DFT results

When Bi incorporated on the Al sublattice in Al<sub>2</sub>SbAs [P-4m2, No. 115] (ordered alloy) is calculated with DD-RSH-CAM, the zero phonon line (electron capture at charge +1) is 0.79 eV, the relaxation energy (electron capture at charge +1) is 0.14 eV, the mean phonon energy (electron capture at charge +1) is 30 meV, the lower bound on the Huang Rhys factor (electron capture at charge +1) is 4.8, the classical barrier to nonradiative capture (electron capture at charge +1) is 0.74 eV and the emission peak if radiative (electron capture at charge +1) is 0.65 eV.
When Pb<sub>Cd</sub> in zinc-blende CdTe is calculated with DD-RSH-CAM, the zero phonon line (electron capture at charge +1) is 1.24 eV, the relaxation energy (electron capture at charge +1) is 0.26 eV, the mean phonon energy (electron capture at charge +1) is 15 meV, the lower bound on the Huang Rhys factor (electron capture at charge +1) is 16.7, the classical barrier to nonradiative capture (electron capture at charge +1) is 0.95 eV and the emission peak if radiative (electron capture at charge +1) is 0.99 eV.
We ran HSE06 on Bi on Zn's site in MgZnSe2 [P-4m2] (an ordered alloy) and found that its zero phonon line (hole capture at charge 0) is 2.24 eV, its relaxation energy (hole capture at charge 0) is 0.76 eV, its mean phonon energy (hole capture at charge 0) is 17 meV, its lower bound on the Huang Rhys factor (hole capture at charge 0) is 43.3, its classical barrier to nonradiative capture (hole capture at charge 0) is 0.73 eV and its emission peak if radiative (hole capture at charge 0) is 1.48 eV.
When N<sub>O</sub> in orthorhombic Ta<sub>2</sub>Bi<sub>2</sub>SrO<sub>9</sub> [Cmc2<sub>1</sub>, No. 36] (Wyckoff 8b site, 1-fold coordinated by Ta, mean neighbour distance 1.89 Å) is calculated with r2SCAN with HSE06 band edges (remark: this method missed its lab check on levels), the zero phonon line (electron capture at charge 0) is 2.30 eV, the relaxation energy (electron capture at charge 0) is 1.16 eV, the mean phonon energy (electron capture at charge 0) is 50 meV, the lower bound on the Huang Rhys factor (electron capture at charge 0) is 23.2, the classical barrier to nonradiative capture (electron capture at charge 0) is 0.28 eV and the emission width at 300 K (electron capture at charge 0) is 0.66 eV.
When Mn<sub>Li</sub> in rhombohedral NbLiO<sub>3</sub> [R3c, No. 161] is calculated with HSE06 (remark: a less sure level; this method missed its lab check on levels), the zero phonon line (hole capture at charge +1) is 2.66 eV, the relaxation energy (hole capture at charge +1) is 1.67 eV, the mean phonon energy (hole capture at charge +1) is 58 meV, the lower bound on the Huang Rhys factor (hole capture at charge +1) is 28.9, the classical barrier to nonradiative capture (hole capture at charge +1) is 0.15 eV and the emission peak if radiative (hole capture at charge +1) is 0.99 eV.
When a vanadium-on-magnesium substitution in Zn<sub>3</sub>MgSe<sub>4</sub> [P-43m, No. 215] (ordered alloy) is calculated with r2SCAN with HSE06 band edges (remark: this method missed its lab check on levels), the zero phonon line (hole capture at charge 0) is 1.69 eV, the relaxation energy (hole capture at charge 0) is 0.44 eV, the mean phonon energy (hole capture at charge 0) is 22 meV, the lower bound on the Huang Rhys factor (hole capture at charge 0) is 20.1, the classical barrier to nonradiative capture (hole capture at charge 0) is 0.89 eV and the emission width at 300 K (hole capture at charge 0) is 0.36 eV.
When B<sub>i</sub> in Bi<sub>3</sub>SbTe<sub>6</sub> [R-3m, No. 166] (ordered alloy) is calculated with r2SCAN+rVV10 with HSE06 band edges (remark: a lower state may be missing; this method missed its lab check on levels), the zero phonon line (hole capture at charge +2) is 0.36 eV, the relaxation energy (hole capture at charge +2) is 0.28 eV, the mean phonon energy (hole capture at charge +2) is 12 meV, the lower bound on the Huang Rhys factor (hole capture at charge +2) is 23.5 and the classical barrier to nonradiative capture (hole capture at charge +2) is 0.01 eV.
We ran DD-RSH-CAM on Sr<sub>Al</sub> in Al<sub>3</sub>YN<sub>4</sub> [Cm, No. 8] (alloy with ordered site occupancy, 2a crystallographic site with 4 adjacent nitrogen atoms, 1.96 Å away on average) (remark: a lower state may be missing; this method missed its lab check on levels) and found that its zero phonon line (electron capture at charge 0) is 3.22 eV, its relaxation energy (electron capture at charge 0) is 1.63 eV, its mean phonon energy (electron capture at charge 0) is 43 meV, its lower bound on the Huang Rhys factor (electron capture at charge 0) is 37.8, its classical barrier to nonradiative capture (electron capture at charge 0) is 0.39 eV and its emission peak if radiative (electron capture at charge 0) is 1.59 eV.
We ran HSE06 on Br<sub>O</sub> in α-MoO<sub>3</sub> (Wyckoff position 4c, coordinated by 1 Mo at an average distance of 1.67 Å) (remark: a lower state may be missing; this method missed its lab check on levels) and found that its zero phonon line (hole capture at charge 0) is 2.43 eV, its relaxation energy (hole capture at charge 0) is 0.64 eV, its mean phonon energy (hole capture at charge 0) is 82 meV, its lower bound on the Huang Rhys factor (hole capture at charge 0) is 7.8, its classical barrier to nonradiative capture (hole capture at charge 0) is 1.26 eV and its emission peak if radiative (hole capture at charge 0) is 1.79 eV.
When Bi on Al's site in GaAl3P4 [P-43m] (an ordered alloy) is calculated with DD-RSH-CAM, the zero phonon line (hole capture at charge 0) is 1.44 eV, the relaxation energy (hole capture at charge 0) is 0.16 eV, the mean phonon energy (hole capture at charge 0) is 41 meV, the lower bound on the Huang Rhys factor (hole capture at charge 0) is 3.9, the classical barrier to nonradiative capture (hole capture at charge 0) is 2.52 eV and the emission peak if radiative (hole capture at charge 0) is 1.28 eV.
When Fe<sub>Hf</sub> in ZrHfO<sub>4</sub> [P-1, No. 2] (ordered alloy) is calculated with DD-RSH-CAM (remark: this method missed its lab check on levels), the zero phonon line (hole capture at charge -2) is 4.46 eV, the relaxation energy (hole capture at charge -2) is 1.07 eV, the mean phonon energy (hole capture at charge -2) is 73 meV, the lower bound on the Huang Rhys factor (hole capture at charge -2) is 14.6, the classical barrier to nonradiative capture (hole capture at charge -2) is 2.70 eV and the emission peak if radiative (hole capture at charge -2) is 3.39 eV.
We ran HSE06 on Li<sub>Ge</sub> in alpha-quartz GeO<sub>2</sub> (remark: a charge may not be stable) and found that its zero phonon line (electron capture at charge 0) is 2.95 eV, its relaxation energy (electron capture at charge 0) is 1.29 eV, its mean phonon energy (electron capture at charge 0) is 71 meV, its lower bound on the Huang Rhys factor (electron capture at charge 0) is 18.1, its classical barrier to nonradiative capture (electron capture at charge 0) is 0.53 eV and its emission peak if radiative (electron capture at charge 0) is 1.66 eV.
We ran DD-RSH-CAM on Ta on Si's site in HfSiO4 [I41/amd] (remark: this method missed its lab check on levels) and found that its zero phonon line (hole capture at charge 0) is 6.24 eV, its relaxation energy (hole capture at charge 0) is 1.36 eV, its mean phonon energy (hole capture at charge 0) is 76 meV, its lower bound on the Huang Rhys factor (hole capture at charge 0) is 17.9, its classical barrier to nonradiative capture (hole capture at charge 0) is 4.38 eV and its emission peak if radiative (hole capture at charge 0) is 4.88 eV.
We ran r2SCAN with HSE06 band edges on Ag on Hf's site in HfO2 [P42/nmc] and found that its zero phonon line (electron capture at charge -2) is 3.93 eV, its relaxation energy (electron capture at charge -2) is 1.31 eV, its mean phonon energy (electron capture at charge -2) is 52 meV, its lower bound on the Huang Rhys factor (electron capture at charge -2) is 25.1, its classical barrier to nonradiative capture (electron capture at charge -2) is 1.31 eV and its emission width at 300 K (electron capture at charge -2) is 0.70 eV.
When Ir<sub>Cd</sub> in CdMg<sub>3</sub>Te<sub>4</sub> [P-43m, No. 215] (ordered alloy) is calculated with DD-RSH-CAM, the zero phonon line (hole capture at charge -1) is 2.38 eV, the relaxation energy (hole capture at charge -1) is 0.35 eV, the mean phonon energy (hole capture at charge -1) is 20 meV, the lower bound on the Huang Rhys factor (hole capture at charge -1) is 17.6, the classical barrier to nonradiative capture (hole capture at charge -1) is 2.92 eV and the emission peak if radiative (hole capture at charge -1) is 2.03 eV.
We ran r2SCAN with HSE06 band edges on Sb<sub>Ba</sub> in rhombohedral TiBaO<sub>3</sub> [R3m, No. 160] and found that its zero phonon line (electron capture at charge +3) is 2.94 eV, its relaxation energy (electron capture at charge +3) is 1.04 eV, its mean phonon energy (electron capture at charge +3) is 58 meV, its lower bound on the Huang Rhys factor (electron capture at charge +3) is 17.9, its classical barrier to nonradiative capture (electron capture at charge +3) is 0.86 eV and its emission width at 300 K (electron capture at charge +3) is 0.65 eV.
We ran HSE06 on interstitial Co in Dy2O3 [Ia-3] (remark: a lower state may be missing; this method missed its lab check on levels) and found that its zero phonon line (electron capture at charge +2) is 2.79 eV, its relaxation energy (electron capture at charge +2) is 1.61 eV, its emission peak if radiative (electron capture at charge +2) is 1.19 eV and its emission width at 300 K (electron capture at charge +2) is 0.76 eV.
When Ag<sub>In</sub> in Al<sub>3</sub>InP<sub>4</sub> [P-43m, No. 215] (ordered alloy) is calculated with DD-RSH-CAM, the zero phonon line (electron capture at charge -1) is 1.25 eV, the relaxation energy (electron capture at charge -1) is 0.20 eV, the mean phonon energy (electron capture at charge -1) is 37 meV, the lower bound on the Huang Rhys factor (electron capture at charge -1) is 5.4, the classical barrier to nonradiative capture (electron capture at charge -1) is 1.39 eV and the emission peak if radiative (electron capture at charge -1) is 1.05 eV.
When K on Cd's site in wurtzite CdSe [P63mc] is calculated with r2SCAN+rVV10 with HSE06 band edges + a polaron self-interaction correction (remark: this method missed its lab check on levels), the zero phonon line (electron capture at charge 0) is 1.06 eV, the relaxation energy (electron capture at charge 0) is 0.28 eV, the mean phonon energy (electron capture at charge 0) is 16 meV, the lower bound on the Huang Rhys factor (electron capture at charge 0) is 17.1, the classical barrier to nonradiative capture (electron capture at charge 0) is 0.56 eV and the emission width at 300 K (electron capture at charge 0) is 0.29 eV.
We ran HSE06 on Ir<sub>Al</sub> in AlInP<sub>2</sub> [P-4m2, No. 115] (remark: a lower state may be missing) and found that its zero phonon line (hole capture at charge -1) is 1.26 eV, its relaxation energy (hole capture at charge -1) is 0.19 eV, its mean phonon energy (hole capture at charge -1) is 36 meV, its lower bound on the Huang Rhys factor (hole capture at charge -1) is 5.4, its classical barrier to nonradiative capture (hole capture at charge -1) is 1.46 eV and its emission peak if radiative (hole capture at charge -1) is 1.06 eV.
When Mn<sub>i</sub> in Si<sub>2</sub>CN<sub>4</sub> [Aea2, No. 41] is calculated with DD-RSH-CAM (remark: a lower state may be missing; this method missed its lab check on levels), the zero phonon line (hole capture at charge +1) is 3.95 eV, the relaxation energy (hole capture at charge +1) is 2.43 eV, the mean phonon energy (hole capture at charge +1) is 100 meV, the lower bound on the Huang Rhys factor (hole capture at charge +1) is 24.3, the classical barrier to nonradiative capture (hole capture at charge +1) is 0.24 eV and the emission peak if radiative (hole capture at charge +1) is 1.51 eV.
When Ni<sub>i</sub> in In<sub>4</sub>AsP<sub>3</sub> [P-43m, No. 215] (ordered alloy) is calculated with r2SCAN+rVV10 with HSE06 band edges (remark: a lower state may be missing), the zero phonon line (electron capture at charge +1) is 0.59 eV, the relaxation energy (electron capture at charge +1) is 0.13 eV, the mean phonon energy (electron capture at charge +1) is 23 meV, the lower bound on the Huang Rhys factor (electron capture at charge +1) is 5.9, the classical barrier to nonradiative capture (electron capture at charge +1) is 0.39 eV and the emission width at 300 K (electron capture at charge +1) is 0.20 eV.
We ran r2SCAN with HSE06 band edges on Ta<sub>i</sub> in luzonite AlGa<sub>3</sub>As<sub>4</sub> [P-43m, No. 215] (ordered alloy) (remark: a lower state may be missing) and found that its zero phonon line (hole capture at charge +1) is 0.84 eV, its relaxation energy (hole capture at charge +1) is 0.17 eV, its mean phonon energy (hole capture at charge +1) is 23 meV, its lower bound on the Huang Rhys factor (hole capture at charge +1) is 7.5, its classical barrier to nonradiative capture (hole capture at charge +1) is 0.65 eV and its emission width at 300 K (hole capture at charge +1) is 0.23 eV.
We ran r2SCAN+rVV10 with HSE06 band edges on As<sub>Al</sub> in AlGaSb<sub>2</sub> [P-4m2, No. 115] (ordered alloy) and found that its zero phonon line (hole capture at charge 0) is 0.62 eV, its relaxation energy (hole capture at charge 0) is 0.08 eV and its emission width at 300 K (hole capture at charge 0) is 0.15 eV.